Computed values

N on O's site near the interface of amorphous Al2O3 on amorphous InGaZn4O7 (0.8 Å into the amorphous Al2O3 from interface 1, at a site bonded to 2 Al + 1 Zn) was studied in TASK (remark: one site in one model; the same calculation in HSE06 missed its lab check), where its effective electron correlation energy, U_eff, of the defect in charge state 0 equals 1.97 eV.
Within HSE06, the La-Li pair (La$_\text{Hf}$–Li$_\text{i}$) in monoclinic HfO$_2$ (charge +1, spin 1/2, about C1 symmetry, nucleus: O with 1 Li at 2.02 Å, 2 Hf at 2.03 to 2.11 Å, 1 O at 2.13 Å and 1 La at 2.45 Å, 2.13 Å from the atom with the most spin) is found to have a ¹⁷O HFC principal value A$_{ii}$ (lowest in magnitude) of 3.73 MHz, a principal component of A(¹⁷O) with the second-largest magnitude of 4.99 MHz, a largest-magnitude principal value of the ¹⁷O hyperfine tensor of -180 MHz and a core spin-polarisation contribution to A$_{iso}$(¹⁷O) of 52.6 MHz.
Within r²SCAN on HSE06 geometries, the S-Ti pair (SC–TiSi) in 4H-SiC in P6$_3$mc (4H polytype, charge 0, spin 1, on the quasi-cubic site of C and the quasi-cubic site of Si, about C3v symmetry, nucleus: Si with 4 C at 1.83 to 1.94 Å, 2.71 Å from the atom with the most spin, mean of 3 alike) is found to have a spin-up minus spin-down electron count in the atom's Voronoi cell of 0.032 electrons.
the reaction Ru(Me-amd)2(CO)2* → Ru(Me-amd)2(CO)* + CO* on Al-terminated RuAl(100) precovered with 13.6 H per nm² (1.61 nm² cell, Me-amd: N,N'-dimethylacetamidinate) was studied in rev-vdW-DF2 (remark: the barrier may be far too high, as the path may not begin at the reactant's lowest pose; the saddle is mainly another motion than the bond's breaking), where its d$_{TS}$(Ru-C), breaking bond equals 3.29 angstrom, its imaginary frequency of the transition state (magnitude, rigid slab) equals 87 cm⁻¹, its net adsorbate charge at the transition state from Bader analysis equals -3.38 e and its zero-point vibrational energy correction to the forward reaction barrier equals -0.04 eV.
The reaction Si-O + HCl → Si-Cl + H-O of one molecule with one Si-O bond in amorphous Si4O5N2 (at one 1.64 Å bond picked for a low transition state and for a low product, with the attacked Si bonded to 3 O and 1 N, and the leaving O to 2 Si at an angle of 94° to the bond) was studied in PBE0-D3(BJ) on r²SCAN+rVV10 geometries (remark: the same calculation in r2SCAN+rVV10 missed its lab check on reaction energies; a learned potential made the glass), where its Δ$_r$E relative to the infinitely separated molecule and glass, negative if exoergic equals -0.51 eV.
Interstitial He diffusion in ruthenium oxide RuO$_2$ in P4$_2$/mnm was studied in PBEsol on rescaled r²SCAN geometries (remark: not checked against measurements; run without spin, though r2SCAN would give the crystal moments), where its migration energy for three-dimensional diffusion excluding zero-point energy equals 1.50 eV and its energy barrier to diffusion in 3D with zero-point vibrational energy from r2SCAN equals 1.52 eV.
an O vacancy with added 2 H near the interface of amorphous ZrO2 on amorphous Al2O3 (0.1 Å into the amorphous Al2O3 from interface 1) was studied in r²SCAN (remark: one site in one model; a nearby site is lower; a lower state of another sort isn't counted; not checked against measurements), where its −ΔE for the capture of 2 free H atoms, with q = 0 before and after capture equals 6.30 eV.
Within r²SCAN, the Hf-N pair (HfLa–NO) in hexagonal La$_2$O$_3$ in P$\bar{3}$m1 (charge -2, on the O site with 4 La at 2.37 to 2.45 Å, atom: O with 1 Hf at 2.23 Å, 4 La at 2.75 to 2.80 Å and 2 O at 2.81 Å, 2.2 Å from the defect) is found to have a net Bader charge on O in the ground state of -1.44 e and a Δq$_{Bader}$(O) relative to the pristine bulk of 0.00 e.